| Crystal | Space group | Case | Theory | Remark | Result |
|---|---|---|---|---|---|
| Cs1 K1 Sn1 Zn1 | #40 | - | HSE03+SOC | - | computed E_g 0.9 eV |
| Al3 Cu7 Ru2 | #156 | Al(Ru)⁰ (next to 4 Al, 9 Cu and 1 Ru), 36-site supercell | optB88-vdW | - | density of states within about 0.4 eV of the Fermi energy 0.429 states/eV per atom |
| NbReS4 | P-1 | V substituting for Nb, 1 in 6 | r2SCAN+rVV10+SOC | doubtful: the cells may differ in a second way, such as a distortion that only some of them made, so their differences needn't come from the stated change | density of states within about 0.4 eV of the Fermi energy 0.294 states/eV per atom |
| Cd1 Pb2 Se4 Sn1 | #166 | Cu(i)⁰, 32-atom cell, chemical potentials of the pure elements | r²SCAN | doubtful | defect formation energy 1.2 eV |